Simulation summary

orthorhombic Ba2Ru4Ge2AsP (#38) was studied in HSE, where its DOS within ~0.4 eV of EF equals 0.319 states/eV per atom, its GH equals 56.57 GPa, its aggregate Young's modulus Y (VRH) equals 135.1 GPa, its maximum zone-centre vibrational frequency of the computational cell equals 410.3 cm⁻¹, its Poisson's ratio (Voigt–Reuss–Hill average) equals 0.194 and its polycrystalline longitudinal elastic wave velocity vl equals 4.458 km/s.
orthorhombic Ta2PdSi2 (#71) was studied in HISS, where its DOS within ~0.4 eV of EF equals 0.209 states/eV per atom.
orthorhombic Co4In3Ge (#47) was studied in r²SCAN, where its DOS within ~0.4 eV of EF equals 0.543 states/eV per atom, its near-EF spin polarization equals -24.25 %, its maximum zone-centre vibrational frequency of the computational cell equals 255.7 cm⁻¹ and its highest spin moment of any atom equals 1.033 μB.
Within BLYP, orthorhombic Fr2Li2ZnCuPo4 (#21) is found to have a DOS within ~0.4 eV of EF of 0.474 states/eV per atom.
Ca2FeCo3Si4 (C222) was studied in PBEsol+SOC, where its DOS within ~0.4 eV of EF equals 0.570 states/eV per atom.
orthorhombic W2InGaO8 (#44) (at 3 GPa) was studied in HSE12, where its DOS within ~0.4 eV of EF equals 0.204 states/eV per atom.
Within BEEF-vdW, La10CuAu (I4/mmm) is found to have a DOS within ~0.4 eV of EF of 1.584 states/eV per atom and an excess enthalpy over a mechanical mixture of P4/mmm La5Au and P4/mmm La5Cu of 2.529 meV/atom.
monoclinic La2PdZn2 (#12) was studied in HSE, where its DOS within ~0.4 eV of EF equals 0.543 states/eV per atom and its maximum zone-centre vibrational frequency of the computational cell equals 243.1 cm⁻¹.
trigonal Ga5AlN2Sb4 (#156) was studied in rSCAN, where its DOS within ~0.4 eV of EF equals 0.135 states/eV per atom.
orthorhombic Pt2SiGe (#26) was studied in r2SCAN+SOC, where its DOS within ~0.4 eV of EF equals 0.244 states/eV per atom and its excess enthalpy over a mechanical mixture of Pnma PtSi and Pnma PtGe equals 14.81 meV/atom.
Within MS-PBEl, triclinic YZr4O9 (#1) is found to have a DOS within ~0.4 eV of EF of 0.291 states/eV per atom.
Cs2RbZn3H9 (R-3m) was studied in vdW-DF2, where its DOS within ~0.4 eV of EF equals 0.080 states/eV per atom.
cubic ScMnFe4 (#216) was studied in GAM, where its DOS within ~0.4 eV of EF equals 1.342 states/eV per atom, its near-EF spin polarization equals -76.82 % and its highest spin moment of any atom equals 3.816 μB.
tetragonal CaCo2Si2 (#139) was studied in HSEsol, where its DOS within ~0.4 eV of EF equals 0.228 states/eV per atom and its maximum zone-centre vibrational frequency of the computational cell equals 420.4 cm⁻¹.
CdInPd3Si (R3m) was studied in r²SCAN, where its DOS within ~0.4 eV of EF equals 0.399 states/eV per atom and its maximum zone-centre vibrational frequency of the computational cell equals 404.4 cm⁻¹.
CrMo2Ir6Zn3 (Cmmm) was studied in r²SCAN, where its DOS within ~0.4 eV of EF equals 0.535 states/eV per atom.